At the HSE06 level, Ga on As's site next to Te on As's site in zinc-blende GaAs [F-43m] (charge 0, spin 1/2, about Cs symmetry, nucleus: As with 4 Ga at 2.43 to 2.49 Å, 3.96 Å from the atom with the most spin, mean of 2 alike) (remark: the isotropic part lacks core polarization; in a test radical the isotropic part was over 25% off the all-electron value) shows a ⁷⁵As hyperfine principal component A_1 (ordered by increasing magnitude) of 21.3 MHz, an intermediate-magnitude principal value of the ⁷⁵As hyperfine tensor of 21.8 MHz and a largest-magnitude principal value of the ⁷⁵As hyperfine tensor of 50.7 MHz.

According to HSE06, As on N's site next to Mn on Ga's site in wurtzite GaN [P63mc] (charge +1, spin 3/2, about Cs symmetry, nucleus: As with 1 Mn at 2.28 Å and 3 Ga at 2.30 to 2.31 Å, part of the defect, 2.28 Å from the atom with the most spin) (remark: the isotropic part lacks core polarization; in a test radical the isotropic part was over 25% off the all-electron value) has a ⁷⁵As hyperfine principal component A_1 (ordered by increasing magnitude) of -4.90 MHz, an intermediate-magnitude principal value of the ⁷⁵As hyperfine tensor of -11.9 MHz and a largest-magnitude principal value of the ⁷⁵As hyperfine tensor of -90.5 MHz.